DFT results

r²SCAN gives Mn2Y3N6 (I4/mmm, No. 139) an E_form of -1.18 eV atom⁻¹. r2SCAN+rVV10 predicts that Pb7PoBr12 (R-3, No. 148) has an E_form of -0.91 eV atom⁻¹.